DFT results

- a-HfO2 with OH coverage of 6.7 nm⁻², surface Hf atom (bonded to 6 O; 1.7 Å below the adsorbate-free surface's top heavy atom; one of 3 alike) beside reacted SiH2 (turned into H3OSi (with OH from the slab, on O)), adsorbed at a surface density of 0.84 × 10¹⁴ per cm²: r2SCAN ΔSCF on r2SCAN+rVV10 geometries (remark: its lab check passed, but had no case like this; one small patch, and a learned potential made the glass; other products may be lower; less sure for a transition metal in a compound) Hf 4f7/2 initial-state shift vs. the substrate line -0.16 eV